Computed values

In<sub>4</sub>Al<sub>3</sub>NP<sub>6</sub> (R3m, rhombohedral) by PET-OMat-S (machine-learned potential) → formation energy -0.29 eV per atom